compound  case  functional  remark  system potential energy measured from that of the unperturbed target and the free projectile [eV]
Si(100)-(2×1):Br with one Br per dimer Si atom  one impact of a neutral 25 eV Ar atom, incident along the normal, on a line that passes 0.93 Å from Br 2.1 Å above the top and 0.70 Å from Si at the top, slab at 0 K, at the moment of the greatest force on the projectile  r2SCAN+rVV10 on r2SCAN geometries  not checked against measurements; one trajectory, not a mean  13.03
bare Pt(111)  one impact of a neutral 6.8 eV Xe atom, incident at 30° from the normal, on a line that passes 0.53 Å from Pt at the top and 0.58 Å from Pt 2.3 Å below the top, slab at 0 K, at the moment of the greatest force on the projectile  RPBE on r2SCAN geometries  not checked against measurements; one trajectory, not a mean  5.20
adsorbate-free W(110)  one impact of a neutral 35 eV Ar atom, incident along the normal, on a line that passes 0.87 Å from W at the top and 0.84 Å from W 2.1 Å below the top, slab at 0 K, at the moment of the greatest force on the projectile  PBEsol on r2SCAN geometries  not checked against measurements; one trajectory, not a mean  20.97
graphite (0001)  one impact of a neutral 42 eV Ar atom, incident along the normal, on a line that passes 0.08 Å from C at the top and 1.36 Å from C at the top, slab at 0 K, at the moment of the greatest force on the projectile  r2SCAN+rVV10 on r2SCAN geometries  not checked against measurements; one trajectory, not a mean  20.04
bare (1̄11)-oriented monoclinic HfO₂ surface  one impact of a neutral 35 eV Ar atom, incident along the normal, aimed at a point 0.1 Å from the highest atom, which is O, on a line that passes 0.10 Å from O at the top and 1.82 Å from Hf 0.9 Å below the top, slab at 0 K, at the moment of the greatest force on the projectile  DFT (r2SCAN)  not checked against measurements; one trajectory, not a mean  14.86
adsorbate-free Mo(110)  one impact of a neutral 25 eV H atom, normal incidence, aimed 0.1 Å from the topmost Mo atom, impact parameters 0.10 Å to top-layer Mo and 1.47 Å to Mo lying 2.1 Å below the top, slab temperature 0 K, at maximum force on the projectile  PBEsol on r2SCAN geometries  not checked against measurements; one trajectory, not a mean; leaves out the loss to the electrons, which may be larger  24.54
amorphous SiO₂ slab bearing 1.4 free OH groups per square nanometer  one impact of a neutral 25 eV H atom, incident along the normal, aimed at a point 0.1 Å from the highest Si atom, on a line that passes 1.28 Å from O at the top and 1.96 Å from H 0.1 Å above the top, slab at 0 K, at the moment of the greatest force on the projectile  RPBE on r2SCAN geometries  not checked against measurements; the pseudopotentials make the closest collision's repulsion too low; one trajectory, not a mean; a learned potential made the glass  23.86
F- and NH-containing amorphous Si₃N₄ after atomic rearrangement  one impact of a neutral 25 eV Ar atom, incident along the normal, aimed at a point 0.1 Å from the highest Si atom, on a line that passes 0.69 Å from F 0.6 Å above the top and 0.10 Å from Si 0.8 Å below the top, slab at 0 K, at the moment of the greatest force on the projectile  PBEsol on r2SCAN geometries  not checked against measurements; one trajectory, not a mean; a learned potential made the glass  7.42